Computed values

When the reaction W-O + H2 → W-H + H-O of one molecule with one W-O bond in a-WO3 (at one 1.69 Å bond picked as typical, with the attacked W bonded to 5 O, and the leaving O to 1 W, in the product) is calculated with r2SCAN+rVV10 (remark: a learned potential made the glass; its cells are open ones, with large voids; reducing the cations instead may be far more favourable; the attacked bond doesn't fully break), the Bader charge of the attacked W is 2.88 e, the Bader charge of the leaving O is -1.09 e, the Bader charge of the molecule's attacking H is -0.31 e and the Bader charge of the transferred H is 0.68 e.